First-principles data

YAl3N4 [Cm]; DFT (r2SCAN) (remark: signs depend on the cell's orientation); clamped-ion electro-optic coefficient r33 -0.03 pm/V; clamped-ion electro-optic coefficient r11 -0.01 pm/V
Nb3Sb2Te5 [I-43m]; DFT (r2SCAN) (remark: signs depend on the cell's orientation); clamped-ion electro-optic coefficient r41 -0.09 pm/V